Computed values

HSE06 ΔSCF on r2SCAN geometries predicts that a Zn atom (neighbours O at 1.93, 1.96 and 1.98 Å; H at 1.80 Å; nearest metal Zn at 2.71 Å; 1.8 Å from the defect) at an O vacancy holding one H (charge +1; as H on metal; the missing O was bonded to 1 In, 1 Ga and 2 Zn; nearest metals Zn at 2.1 Å, Ga at 2.1 Å, In at 2.1 Å, Zn at 2.3 Å and Zn at 3.3 Å) in amorphous InGaZnO4 (remark: not checked against measurements; a learned potential made the glass; without the cell's charged background, about 0.2 eV higher per unit of positive charge) has a Zn 2p binding energy relative to the average for zinc in the defect-free film of 0.09 eV. r2SCAN+rVV10 predicts that the reaction O-H* + Ru(tmm)(CO)3 → O-Ru(CO)3(tmm·H)* (Ru(tmm)(CO)3 = tricarbonyl(trimethylenemethane)ruthenium) at a full inhibitor layer of butyl(dimethylamino)dimethylsilane (bound by SiMe2(nBu)(NMe2) + H* → SiC6H15* + C2H7N; 0.7 per nm²) on SiOCH model surface of methylated a-SiO2 (2.8 Si-CH3/nm², 1.4 OH/nm²) (1.45 nm² surface unit cell) (remark: not checked against measurements; a higher saddle may lie on the way; an unconfirmed saddle; one patch of a glass that a learned potential made; the slab may have a lower form) has a transition-state level, with the zero of energy at the separated reactants of 0.98 eV, an activation barrier from the adsorbed state of 1.62 eV and a transition-state destabilization by the inhibitor (positive if raised), inhibited minus uninhibited surface at their respective best sites of 0.52 eV.